[LAK on r²SCAN geometries] heavily P-doped 4H-SiC (P6_3mc) with 2.08% substitution on the Si sublattice (1.0×10²¹ cm⁻³), neutral dopant in a periodic supercell, quasi-cubic site with 4 C neighbors, undoped r2SCAN lattice parameters, 3m site symmetry, without SOC (remark: the same calculation in HSE06 missed its lab check; another form is close in energy, and other methods may prefer it): theoretical change in the band gap (undoped host with as many electrons in jellium) = -0.025 eV, optical effective mass (undoped host with as many electrons in jellium) = 0.441 m_e, unscreened plasma energy (undoped host with as many electrons in jellium) = 1.77 eV